DFT results

vacancy of S in free-standing monolayer MoSSe (Janus 2H) by DFT-HSE06 (remark: a charge is only barely stable) => equilibrium charge state at midgap 0.00 e, q_max (stable charge states) 1 e, lower limit of the stable charge-state range -1 e
substitutional Zn on the B site next to V_N in suspended monolayer h-BN by DFT-HSE06 => equilibrium charge state at midgap 0.00 e, q_max (stable charge states) 0.00 e, lower limit of the stable charge-state range -1 e
Zr substituting for Mo in free-standing monolayer 2H-MoSe2 by DFT-HSE06 => equilibrium charge state at midgap -1 e, q_max (stable charge states) 0.00 e, lower limit of the stable charge-state range -2 e
Se substitutional at the Sn site of freestanding single-layer 1T-SnSe2 by DFT-HSE06 (remark: a charge is only barely stable) => equilibrium charge state at midgap 0.00 e, q_max (stable charge states) 2 e, lower limit of the stable charge-state range 0.00 e
C adatom on free-standing monolayer 2H-MoS2 by dielectric-dependent range-separated hybrid r2SCAN => equilibrium charge state at midgap 0.00 e, q_max (stable charge states) 2 e, lower limit of the stable charge-state range -1 e
an adatom of Ga on free-standing monolayer GaSe by r2SCAN+rVV10 => equilibrium charge state at midgap 1 e
O adsorbed on free-standing monolayer 1T-SnS2 by r2SCAN+rVV10 => equilibrium charge state at midgap 0.00 e
InSe (monolayer, freestanding) with O2 in place of one selenium atom by rev-vdW-DF2 => equilibrium charge state at midgap 0.00 e
WSe2 (2H, freestanding monolayer, 2% biaxial tension) with O in place of one Se atom by rev-vdW-DF2 => equilibrium charge state at midgap 0.00 e
K adatom on free-standing monolayer GaS by DFT-HSE06 => equilibrium charge state at midgap 1 e, q_max (stable charge states) 1 e, lower limit of the stable charge-state range -1 e
Bi adatom on free-standing monolayer phosphorene by rev-vdW-DF2 => equilibrium charge state at midgap 0.00 e
O replacing one Se atom in isolated 1L puckered SnSe by rev-vdW-DF2 => equilibrium charge state at midgap 0.00 e
substrate-free 1L 1T-PtSe2 containing an intralayer Ti interstitial by DFT-HSE06 => equilibrium charge state at midgap 0.00 e, q_max (stable charge states) 1 e, lower limit of the stable charge-state range -1 e
Ru on Mo's site in free-standing monolayer 2H-MoTe2 by r2SCAN+rVV10 => equilibrium charge state at midgap 0.00 e
Se substitutional at the S site of freestanding single-layer 1T-HfS2 by dielectric-dependent range-separated hybrid r2SCAN (remark: a charge is only barely stable) => equilibrium charge state at midgap 0.00 e, q_max (stable charge states) 2 e, lower limit of the stable charge-state range 0.00 e
vacancy on an inner site of S in free-standing monolayer TiS3 by r2SCAN+rVV10 => equilibrium charge state at midgap 1 e
Re on Zr's site in free-standing monolayer 1T-ZrS2 by rev-vdW-DF2 => equilibrium charge state at midgap 0.00 e
an adatom of Au on free-standing monolayer 2H-WS2 by rev-vdW-DF2 => equilibrium charge state at midgap 0.00 e
Bi_ad on free-standing monolayer PdSe2 (pentagonal) by DFT-HSE06 => equilibrium charge state at midgap 0.00 e, q_max (stable charge states) 1 e, lower limit of the stable charge-state range -1 e
P substitutional at the Se site of freestanding single-layer 1T-ZrSe2 by DFT-HSE06 => equilibrium charge state at midgap -1 e, q_max (stable charge states) 1 e, lower limit of the stable charge-state range -1 e
an adatom of O on free-standing monolayer SnS (puckered) by rev-vdW-DF2 => equilibrium charge state at midgap 0.00 e
S replacing one Ge atom in isolated 1L puckered GeS by rev-vdW-DF2 => equilibrium charge state at midgap 0.00 e